Simulation summary

HISS predicts that an O vacancy with added 2 F near the interface of orthorhombic Hf0.5Zr0.5O2(100) on amorphous SiO2 (5.7 Å into the amorphous SiO2 from interface 1) (remark: one site in one model; shallow levels aren't counted) has a stable charge across the gap of orthorhombic Hf0.5Zr0.5O2 of 0.00 e.
r2SCAN+rVV10 predicts that Zn-substituted rocksalt MgO (8 Zn_Mg per 16-f.u. cell) (one quasi-random cell, stress-free, space group P1, pseudocubic axes a ≤ b ≤ c) (remark: this method missed its lab check) has a soft-mode wavenumber along a of 376 cm-1, a soft-mode frequency ω_s in the b direction of 341 cm-1, a soft TO mode frequency for E ∥ c of 350 cm-1, a fractional soft-mode contribution to ε_ion along a of 0.19, a ratio of the soft-mode dielectric strength to the ionic permittivity along b of 0.12 and a c-axis soft-mode contribution normalized to the c-axis ionic dielectric constant of 0.15.
r2SCAN+rVV10//rev-vdW-DF2 predicts that atomic H adsorbed on Ru/Si-terminated CsCl-type RuSi(110) precovered with 2.1 tmm per nm² (0.97 nm² cell, tmm: trimethylenemethane) (remark: the same calculation in rev-vdW-DF2 missed its lab check on clean surfaces) has an E_f [reference species: H2(g)] of -0.34 eV and a ΔΔE_ads vs. clean surface (positive = weaker binding) of -0.07 eV.
RPBE predicts that O diffusion along the Σ7 (0001) twist grain boundary in hcp Ru (remark: the same calculation in r2SCAN missed its lab check) has a segregation energy relative to the most stable site in bulk Ru (negative = favourable) of -1.14 eV.
HSE06 predicts that a germanium–fluorine defect pair (Ge_Si–F_i) in α-quartz SiO2 (P3_221) (in its lowest form at each charge) (remark: the supercell may bias an open shell's anisotropy; not checked against measurements) has a slope of the defect formation energy versus biaxial strain in the (001) plane (tensile positive) for charge state 0 of -29 meV/%, a strain derivative of the defect formation energy for uniaxial stress along [100] (tensile strain positive), charge state 0, minimum over defect orientations of -18 meV/% and a strain sensitivity of the defect formation energy under [100] uniaxial tensile stress, signed maximum over orientations (q = 0) of -12 meV/%.
HSE06 ΔSCF on r2SCAN geometries predicts that the O atom (of those within 4 Å) whose 1s level changes most at an O vacancy holding two H (charge 0) in amorphous In-Ga-Zn-O (In:Ga:Zn = 5:1:6) (remark: not checked against measurements; a learned potential made the glass; some sites include a lasting rearrangement of the glass) has a site-averaged O 1s CLS (6 sites, site BE minus mean O BE in the defect-free film) of -0.11 eV, a shift in O 1s core-electron binding energy (ΔCEBE) from the O average of the film without defects, minimum of 6 sites of -0.48 eV, an O 1s chemical shift with respect to the average O 1s binding energy in the defect-free film, highest of 6 sites of 0.40 eV and a 1σ spread of the O 1s core-level binding-energy shift over 6 sites of 0.32 eV.
LAK on r2SCAN geometries predicts that GaN (P63mc) with Al on 6.25% of the Ga sites (2.7×10²¹ cm⁻³) (periodic array of neutral dopants, at the undoped r2SCAN lattice, no spin-orbit coupling) (remark: not checked against measurements) has a ratio of free-carrier concentration in the host bands to dopant concentration of 0.00.
PBEsol on HSE06 geometries predicts that an N dangling bond (backed by two Si and one Al) with Se in place of the N (charge +1; spin moment 1 μB; 1.4 Å into the amorphous Si3N4 from the interface at the metal face (0001) of Al0.25Ga0.75N; nearest its centre are Se at 0.0 Å, Si at 2.3 Å and Si at 2.3 Å) in a stack of Si3N4/Al0.25Ga0.75N system (polar Al0.25Ga0.75N orientations) (remark: atoms' shifts narrowly missed their lab check; one small model of the interface; its carriers may lie in a trap of the stack's own) has a defect-induced N 1s XPS binding energy shift in the initial-state approximation for an atom located 3.4 Å from the center of the defect, ranked 2nd of the 3 types there in descending order of value of 0.34 eV, an initial-state ΔBE(N 1s) due to the defect (single atom, highest ΔBE of 3 site types 3.4 Å from defect center) of 0.49 eV and a defect-induced N 1s core-level binding-energy shift without final-state effects, for an individual atom 3.5 Å from the defect centre of 0.26 eV.
r2SCAN ΔSCF on HSE06 geometries predicts that a Ga atom (bonded to 1 O at 1.84 Å and 3 N at 1.94 Å; bonded to the added O; 1.1 Å into the Al0.25Ga0.75N from the interface at the Ga face (0001) of Al0.25Ga0.75N) at a Ga dangling bond (backed by three N) with added OH (charge 0; 0.3 Å into the amorphous Al2O3 from the interface at the Ga face (0001) of Al0.25Ga0.75N) in a stack of Al2O3 on Al0.25Ga0.75N(0001) (remark: atoms' shifts narrowly missed their lab check; one small model of the interface; the glass has partly ordered) has a Ga 2p binding energy shift referenced to the average in the interior of defect-free Al0.25Ga0.75N of 0.22 eV.
LAK on r2SCAN geometries predicts that an O atom (bonded to 1 In, 1 Ga and 1 Zn; 2.66 Å from the defect) at an O vacancy with one H 4.3 Å away (charge -1; as H on metal; the missing O was bonded to 2 In and 2 Zn; the metals nearest to the vacant site are In at 1.7 Å, Zn at 1.9 Å, Zn at 2.0 Å, Zn at 2.6 Å and Zn at 3.3 Å) in amorphous In-Ga-Zn-O (In:Ga:Zn = 1:1:2) (remark: such values missed their lab check; a learned potential made the glass; it may ionize in a larger cell; metals trap two of the electrons, and in HSE06 such forms are almost never as stable as charge +1; includes a lasting rearrangement of the glass) has a C_Q (e²qQ/h) of ¹⁷O of 4.53 MHz.
rev-vdW-DF2 gives the reaction Ni(CH2CHCH2)(Cp)* → Ni(Cp)* + CH2CHCH2* on Ni/Si-terminated NiSi(111) precovered with 4.3 I per nm² (1.16 nm² cell) (remark: this method missed its lab check on clean surfaces' barriers; the layer rearranges into a higher form than its reference, and a lower one may exist) an E_a from the adsorbed reactant of 1.13 eV.
harmonic transition-state theory on optB88-vdW//rev-vdW-DF2 gives the reaction Hf(N(CH3)2)CpN* → HfCpN* + N(CH3)2* on Hf/N-terminated HfN(100) (remark: the same calculation in rev-vdW-DF2 missed its lab check on barriers) a decadic logarithm of the forward rate coefficient in s⁻¹ at 200 °C of -1.1, a decadic logarithm of the forward rate coefficient in s⁻¹ at 300 °C of 1.4, a decadic logarithm of the forward rate coefficient in s⁻¹ at 400 °C of 3.1 and a log10 of the reverse rate coefficient in s⁻¹ per surface site at 300 °C, for unit coverages of the reacting species of 6.9.
harmonic transition-state theory on optB88-vdW//rev-vdW-DF2 predicts that the reaction MoO2(acac)2* + O* → MoO2(acac)* + CH3C(O)2CHC(CH3)O* on Mo(110) precovered with 4.6 O per nm² (1.75 nm² cell, acac: acetylacetonate) (remark: the same calculation in rev-vdW-DF2 missed its lab check on clean surfaces' barriers; the barrier may be too high, as the path starts above the reactants' lowest state; the path may rise further; only an estimate, as no saddle converged; may be too fast, as any rise to the separated fragments isn't counted) has a lg(k_f/s⁻¹) at 200 °C, site-normalised, unit coverages of -17.0, a lg(k_f/s⁻¹) at 300 °C, site-normalised, unit coverages of -11.7 and a lg(k_f/s⁻¹) at 400 °C, site-normalised, unit coverages of -7.9.
PBE0-D3(BJ)//ωB97X-D3(BJ) predicts that the gas-phase dissociative electron attachment e⁻ + MoO2(NH2)(iPr-amd) → MoO(NH2)(iPr-amd) + O⁻ (iPr-amd: N,N'-diisopropylacetamidinato) (remark: not checked against measurements) has a 0 K thermochemical threshold energy of 4.29 eV.
r²SCAN predicts that an O atom (bonded to 4 In; 2.75 Å from the defect) at an O vacancy holding two H (charge 0; as two H on metals; the missing O was bonded to 2 In and 1 Zn; nearest metals Zn at 1.9 Å, In at 2.2 Å, In at 2.4 Å, Zn at 3.2 Å and In at 3.4 Å) in a-In-Zn-O (cation ratio In:Zn = 5:1) (remark: not checked against measurements; a learned potential made the glass; the structure isn't a minimum in HSE06; with the core hole its sign may differ) has an O 1s XPS binding energy shift (initial-state approximation) referenced to the mean of all O sites in the defect-free film of 0.21 eV and an O 1s BE shift (initial state only, same atom, defective minus pristine) of 0.15 eV.
r2SCAN molecular dynamics gives the recoil ejection of Ag from the surface of bare Ag(100) (kick along the outward normal to the Ag atom, which has 8 Ag-Ag bonds to the surface and is outermost, 1.33 nm² cell at 0 K) (remark: not checked against measurements) a residual outward E_k of escaped Ag (est., E_recoil = 3.781 eV) of 0.11 eV and a residual outward E_k of escaped Ag (est., E_recoil = 5.028 eV) of 1.47 eV.